Simulation summary

With ωB97M-V/SMD//B3LYP-D4, we obtain for the aqueous cleavage of the Sn-O bond of Sn(CH3)(OH)2-OSn(OH)2CH3 (a cluster model of a tin-oxo resist) by F⁻ (1 M etchant, 3 more waters treated explicitly, bond from the metal to the incoming group forms first) (remark: this method missed its lab check; includes the metal's uptake of water; the metal may hold too few waters; forms with a further bridge, which can be much lower, were left out) an electronic energy of the reactant complex relative to the separated reactants of -82.1 kJ/mol and an electronic energy of the product complex relative to the separated reactants of -96.5 kJ/mol. Calculations on a C atom (in C12H9Co2O6; bonded to 2 C, and to 2 Pt of the surface) of reacted dicobalt hexacarbonyl tert-butylacetylene (split into C12H9Co2O6 (on Pt) and H (on Pt)) on adsorbate-free Pt(111) (adsorbate coverage of 0.94 per nm²) with PBEsol ΔSCF on r2SCAN+rVV10 geometries (remark: not checked against measurements; other products may be lower) yield a core-level C 1s binding-energy shift (relative to C bonded to 2 C and 2 Co in gaseous CCTBA, after adding the adsorbate-free surface's work function) of -0.61 eV. Calculations on the third transition state in the aqueous cleavage of the Si-N bond of Si(NH2)2F-N(SiH3)2 (a cluster model of silicon nitride) by HO2⁻ (keeping its O-O bond) (3 further explicit waters, etchant at 1 mol/L, associative path; at this point: Si-O forms and 2 H transfers) with B3LYP-D4/C-PCM yield a Si-N distance (bond to the leaving group) of 1.808 Å, a magnitude of the imaginary frequency of 937 cm-1, a Si-O distance (forming bond) of 2.106 Å and an angle between the forming bond and the bond to the leaving group of 172 degrees. With r2SCAN+rVV10//rev-vdW-DF2, we obtain for the reaction Rh(C2H4)2(acac)* → Rh(CH3C(O)CHC(CH2)O)(C2H4)2* + H* on Rh(111) precovered with 7.6 CO per nm² (1.57 nm² cell, acac: acetylacetonate) (remark: the same calculation in rev-vdW-DF2 missed its lab check on clean surfaces' barriers; any barrier to entering the layer is left out; the slab's lower magnetic state isn't used) an energy of the transition state relative to the gas-phase reactant of -1.98 eV. Calculations on Pt migration by the vacancy mechanism in VN (space group P-6m2) (on N's site, paired with a vacancy of N, rich limits set by the pure elements or spontaneous vacancies, ignoring other compounds) with PBEsol on r2SCAN geometries (remark: the same calculation in r2SCAN missed its lab check; may not be converged with the cell's size; an upper bound; diffusion in real samples may be far faster) yield an activation energy of diffusion with equilibrium vacancies (V-rich) of 3.58 eV and an activation energy of diffusion with equilibrium vacancies (N-rich) of 6.34 eV. Calculations on near-interface oxygen vacancy in a-ZrO2/a-SiO2 (at a depth of 0.3 Å in amorphous ZrO2 from interface 1) with HSE (remark: one site in one model; shallow levels aren't counted; a lower structure may be missing) yield a stable charge with the Fermi level at the VBM of amorphous ZrO2 of 2 e and a stable charge with the Fermi level at the CBM of amorphous ZrO2 of 0.00 e. Calculations on Rh incorporated on the Al sublattice (Rh(Al)) in Ni2Al3 (space group P-3m1, No. 164) (most stable of the symmetry-inequivalent sites) with PBEsol on r2SCAN geometries (remark: not checked against measurements) yield a solution energy (against bulk Rh and bulk Al) of 1.19 eV. With r2SCAN+rVV10, we obtain for the etch step (*O)3Si(CH3) + HF(g) → (*O)2SiF(CH3) + *OH (HF breaking the Si-O back bond) on α-cristobalite SiO2 (101) slab, Si-CH3 coverage 4.9 nm⁻² (cell area 1.63 nm²) a zero-point correction to the adsorption energy before reaction of 0.07 eV and a zero-point correction to the reaction energy (from the separated reactants to the product) of 0.13 eV. Calculations on the reaction ZrCl4 → ZrCl3* + Cl* (dissociative adsorption) on bare wurtzite ZnO(10-10) (cell area 1.34 nm²) with transition-state theory on r2SCAN+rVV10 (remark: this method missed its lab check on barriers) yield a log10 of the rate constant of crossing the barrier in s⁻¹ (from the adsorbed state, 100 °C) of 7.7, a log10 of the rate constant of crossing the barrier in s⁻¹ (from the adsorbed state, 200 °C) of 8.9, a log10 of the rate constant of crossing the barrier in s⁻¹ (from the adsorbed state, 300 °C) of 9.6 and a log10 of the rate constant of crossing the barrier in s⁻¹ (from the adsorbed state, 400 °C) of 10.1. With HSE06 ΔSCF on r2SCAN+rVV10 geometries, we obtain for a surface Hf atom (bonded to 6 O, and to O of the adsorbate; 1.6 Å below the adsorbate-free surface's top heavy atom) beside the adsorbed product of the step O-H* + VOCl3 → O-VOCl2* + HCl on hydroxylated (-111) face of monoclinic-phase HfO2 bearing 2.3 terminal and 2.3 bridging OH groups per square nanometer (adsorbate coverage of 0.76 per nm²) (remark: its lab check passed, but had no case like this; the product may have lower forms; less sure for a transition metal in a compound) a core-level Hf 4f7/2 binding-energy shift (relative to the substrate's own line) of 0.13 eV. Calculations on a Ge vacancy near the interface of pseudomorphic Ge on Si(001) (2.2 Å into the Ge from interface 1, at a site bonded to 4 Ge) with HISS (remark: one site in one model; the same calculation in HSE06 missed its lab check) yield a transition level above valence band of Ge (0/-1) of 0.18 eV and a transition level above valence band of Ge (-1/-2) of 0.52 eV. With r²SCAN, we obtain for interstitial Si (Si(i)) in rhombohedral LaAlO3 (space group R-3c, No. 167) (in the energetically most favorable arrangement on its migration route) (remark: rough, as the host's stress is far from linear; depends on the cell's size; a rival form or path lies close; not checked against measurements) a relaxation volume (charge +4, Fermi level at the valence band top) of 28.1 Å³ and a relaxation volume (charge +4, Fermi level at the conduction band bottom) of 24.3 Å³. With PBEsol on HSE06 geometries, we obtain for the Mn–S complex (Mn(Ga)–S(N)) in wurtzite GaN (space group P63mc, No. 186) (charge 0, spin 5/2, about Cs symmetry, nucleus: Mn with 3 N at 2.02 to 2.03 Å and 1 S at 2.33 Å, part of the defect and with the most spin) (remark: not checked against measurements) a quadrupole coupling eQVzz/h of ⁵⁵Mn of 66.0 MHz. With r2SCAN + T-matrix and Boltzmann transport, we obtain for W incorporated on the Ga sublattice (W(Ga)) in ZB GaAs (1 × 10²⁰ cm⁻³ neutral defects, each with 1 unpaired spin) (remark: this method missed its lab check; leaves out scattering by the defect's spin or reorientation; rough, as the forces aren't linear in the displacement; the force constants are rough; sensitive to a small gap between the defect's levels) a mean phonon-defect scattering rate from the mass change alone (0.5 THz) of 0.032 ns⁻¹, a mean phonon-defect scattering rate from the mass change alone (1 THz) of 0.85 ns⁻¹, a mean phonon-defect scattering rate from the mass change alone (1.5 THz) of 16 ns⁻¹, a mean phonon-defect scattering rate from the mass change alone (2 THz) of 61 ns⁻¹, a mean phonon-defect scattering rate from the mass change alone (3 THz) of 23 ns⁻¹ and a mean phonon-defect scattering rate from the mass change alone (4 THz) of 7.9 ns⁻¹. Calculations on the reaction Ru(CH2CHCHCH2)(PhEt)* → Ru(CH2CHCHCH2)* + PhEt* on Ru(0001) precovered with 3.8 NH per nm² (1.59 nm² cell, PhEt: ethylbenzene) with harmonic transition-state theory on RPBE//rev-vdW-DF2 (remark: may be too fast, as any rise to the separated fragments isn't counted) yield a log10 of the reaction probability per collision from the gas (300 °C, if the layer doesn't block it) of -13.8. With ωB97M-V//ωB97X-D3(BJ), we obtain for the homogeneous gas-phase protolytic reaction between PtF6 and CH3OH producing Pt(CH3O)F5 and HF (remark: this method missed its lab check on activation energies; strong spin-orbit coupling is left out) a transition-state enthalpy at 298 K (relative to the separated reactants, triplet path, step 1 of 2) of -65.8 kJ/mol. Calculations on antipolar orthorhombic (Pbca) ZrO2 with Al on 12.5% of the cation sites and compensating vacancies on 3.12% of the O sites, with the dopants clustered on neighbouring sites (Zr28Al4O62 supercell, cell shape and volume relaxed to zero stress) with r2SCAN+rVV10 yield an effective coordination number of Al of 5.2, a mean bond length of Al of 1.923 Å, an effective coordination number of Zr of 6.7, a mean bond length of Zr of 2.140 Å, an effective coordination number of O of 3.3 and a mean bond length of O of 2.106 Å. With DD-PBE0 on HSE06 geometries, we obtain for Ir incorporated on the Al sublattice (Ir(Al)) in α-Al2O3 (charge -1, spin 1/2, about C1 symmetry, nucleus: O with 4 Al at 1.80 to 2.02 Å, 4.3 Å from the atom with the most spin) (remark: the sign means little, as η is near 1) a quadrupole coupling eQVzz/h of ¹⁷O of -2.22 MHz. Calculations on the reaction Al(CH2CHCH2)(C2H5)2* → Al(CH2CHCH2)(C2H5)* + C2H5* on Al-terminated NiAl(100) with optB88-vdW//rev-vdW-DF2 (remark: the same calculation in rev-vdW-DF2 missed its lab check) yield an activation barrier from the adsorbed reactant of 0.55 eV and an energy of the transition state relative to the gas-phase reactant of -2.34 eV. With r2SCAN+rVV10, we obtain for the reaction Si-H + HCl → Si-Cl + H2 of one molecule with one Si-H bond in Si-rich a-SiN:H with 13 at.% H (Si52N56H16 model) (for one typical 1.49 Å Si–H bond, with the attacked Si bonded to 1 H, 1 N and 2 Si, and the leaving H to 1 Si) (remark: barely checked against measurements; the glass is a bond-switching model; probably about 0.2 eV too low, to judge by coupled cluster on molecules) a transition-state energy (relative to the free gas and the empty glass) of 1.36 eV and an activation barrier (from the molecule's lowest state beside the bond) of 1.46 eV. With HISS + one-dimensional multiphonon theory with HSE06 coupling, we obtain for the vacancy–vacancy complex (V(O)–V(Zr)) in HfZrO4 (space group Pc, No. 7) (1Hf+2Zr-coordinated O site (mean 2.11 Å), net spin polarization 0 μB in the 0 charge state and 1 μB in the -1 charge state) (remark: one charge is never the lowest (negative U); the carrier changes its orbital on the way; one vibration describes it poorly; the host also self-traps holes; other routes probably dominate; such values missed their lab check badly, and real capture can be far faster) a direct multiphonon capture cross-section at 300 K (hole capture at charge -1) of 7.7e-17 cm². With optB86b-vdW, we obtain for an antiparallel-oriented AlSe-on-HfSe2 heterobilayer (GaSe-type AlSe), AbC-BaaB (sites labeled bottom to top, uppercase for anions and lowercase for cations, strained to the same lattice parameter) (remark: not checked against measurements; sensitive to the choice of valence shells) an energy relative to AbC AccA stacking of 13.46 meV per unit cell and an interlayer spacing between the facing atomic planes of 3.227 Å. With PBE0-D3(BJ) on r2SCAN+rVV10 geometries, we obtain for one triplet O2 molecule in amorphous phase of HfAl2O5 (in the limiting constriction of one cell, whose centre lies 1.74 Å from the nearest atom of the undistorted network, shortest contact 1.92 Å for O···Al) (remark: not checked against measurements; a learned potential made the glass; bonds of the glass change; the search can miss sites where the gas takes an electron or reacts; for the intact gas, which may also react with the glass; what the saddle joins is unconfirmed; the gas is partly an ion, which semilocal DFT favours; some of the gas's spin passes to the glass; one of the path's saddles is unconfirmed, so the barrier may be too low; a lower path may be missing; the top is approximate, as no saddle converged) a barrier to permeation (highest point of the easiest path through the glass, relative to the free gas) of 4.80 eV and a barrier to diffusion (highest point of the easiest path through the glass, relative to the lowest site) of 4.00 eV. With rev-vdW-DF2, we obtain for the elementary step CH3CH2CH2CH3* → CH3CH2CH2CH2* + H* on the Si-terminated (210) surface of HfSi (cell with b < c < a) a C-H distance in the transition state (breaking bond) of 1.67 Å, a magnitude of the transition state's imaginary frequency (rigid slab) of 983 cm-1, a net Bader charge on the adsorbate in the transition state of -0.56 e and a zero-point correction to the forward barrier of -0.17 eV. With harmonic transition-state theory on RPBE//rev-vdW-DF2, we obtain for the reaction TiCpCl3* + H* → TiCl3* + CpH* on Si-terminated C54-TiSi2(111) precovered with 13.9 H per nm² (supercell area of 1.36 nm²) (remark: the surface itself rearranges; the barrier may be too high, as the path starts above the reactants' lowest state; the layer rearranges into a higher form than its reference, and a lower one may exist; may include a further rebuilding of the surface; only an estimate, as no saddle converged; may be too fast, as any rise to the separated fragments isn't counted; further bonds break past the saddle) a log10 of the forward rate constant in s⁻¹ (200 °C, per site at unit coverages) of -35.1, a log10 of the forward rate constant in s⁻¹ (300 °C, per site at unit coverages) of -26.7 and a log10 of the forward rate constant in s⁻¹ (400 °C, per site at unit coverages) of -20.8. Calculations on Ba-doped monoclinic Hf0.5Zr0.5O2 (P21/c) with Ba on 6.25% of cation sites and charge-compensating vacancies on 3.12% of O sites (-2% biaxial strain relative to the polar phase's (001) plane, lowest-energy orientation for this phase, one Hf15Zr15Ba2O62 SQS cell) with HSE06 on r2SCAN+rVV10 geometries (remark: not checked against measurements) yield a highest filled level relative to the polar Pca21 film's (aligned at the anions) of -0.11 eV and a lowest empty level relative to the polar Pca21 film's (aligned at the anions) of -0.05 eV. With LDA on r2SCAN+rVV10 geometries, we obtain for a complex of substitutional iron on the titanium site and one oxygen vacancy at a (100) 180° domain wall in tetragonal BaTiO3 (SrTiO3 epitaxial constraint on a and b, wall area per complex 65 Å², charge state +1, constituents at (0.5, 0.5, 0.5) and (0.5, 0.5, 0) in the nonpolar reference structure, wall forced to stay flat as it advances) (remark: not checked against measurements; one structure has almost no gap; the spin state differs between the structures; the defect partly reverses its neighbours; uncorrected for its images' field, which can attract the wall; may not be converged with the cell's length) a barrier for the wall to step through the defect (easier direction) of 0.151 eV. With LAK ΔSCF on r2SCAN geometries, we obtain for a Ga atom (neighbours O at 1.83, 1.84, 1.89 and 1.90 Å; nearest metal Zn at 2.78 Å; 2.92 Å from the defect) at an O vacancy (charge +2; the missing O was bonded to 1 Ga and 2 Zn; nearest metals Zn at 1.8 Å, Zn at 1.8 Å, Ga at 2.9 Å, Zn at 3.1 Å and Zn at 3.5 Å) in amorphous Ga-Zn oxide (Ga:Zn = 1:5) (remark: not checked against measurements; a learned potential made the glass; without the cell's charged background, about 0.2 eV higher per unit of positive charge) a core-level Ga 2p binding-energy shift (relative to its element's mean in the defect-free film) of 0.61 eV. With r2SCAN+rVV10//rev-vdW-DF2, we obtain for WOF4* → WOF3* + F* on Si-terminated tetragonal WSi2(112) with 14.5 F/nm² preadsorbed (supercell area of 1.24 nm²) (remark: the same calculation in rev-vdW-DF2 missed its lab check on clean surfaces' barriers; the layer has a lower arrangement that the search missed; the surface itself rearranges; the layer rearranges into a higher form than its reference, and a lower one may exist; may include a further rebuilding of the surface; it binds differently on the clean surface; the clean surface's value is doubtful) an energy of the transition state less that on the clean surface, both relative to the gas of 2.18 eV. Calculations on a loss peak (mostly the umbrella of CH3 bonded to N) in the infrared difference spectrum (after less before, reacting groups only, field normal to the surface, 20 cm-1 line width) of the step NMe2* → NMe* + CH3* (earlier: NMe2 is adsorbed alone) on adsorbate-free Mo(110) (1.1 nm² surface cell) with r2SCAN+rVV10 (remark: not checked against measurements; the product may have lower forms) yield an infrared intensity lost (per cell, as that of one line of the same height) of 1.2 km/mol. Calculations on an O atom (bonded to 1 Ga and 2 Zn; 3.10 Å from the defect) at an O vacancy holding one H (charge -1; as H on metal; the missing O was bonded to 1 Ga and 2 Zn; nearest metals Zn at 1.2 Å, Zn at 1.8 Å, Ga at 1.9 Å, Zn at 3.3 Å and Ga at 3.8 Å) in low-density a-InGaZnO4 model with ρ = 5.53 g·cm⁻³ with LAK on r2SCAN geometries (remark: such values missed their lab check; a learned potential made the glass; it may ionize in a larger cell; metals trap two of the electrons, and in HSE06 such forms are almost never as stable as charge +1) yield a quadrupole coupling C_Q of ¹⁷O of 4.87 MHz. With LC-ωPBE + transition-state theory with a kT/h prefactor, we obtain for a Si dangling bond (backed by one Ge, one O and one Si) near the interface of HfO2/SiO2 on Si0.5Ge0.5(001) strained to Si (0.4 Å into the Si0.5Ge0.5 from interface 4, the lower (001) face of Si0.5Ge0.5 against SiO2, total charge 0, reaction: Si• + H2O → Si-OH + H) (remark: one path at one site in one model; the molecule starts bonded to another atom; the released atom ends up bonded, not free; not checked against measurements) a log10 of the zero-point-corrected forward rate per second (at 125 °C) of -4.6 and a log10 of the zero-point-corrected forward rate per second (at 400 °C) of 2.8.